Compound, Symmetry, Functional, Heat of formation [eV atom⁻¹]
La2FeSb4, P-421m, r²SCAN, -0.83
orthorhombic elemental uranium, -, r²SCAN, 0.00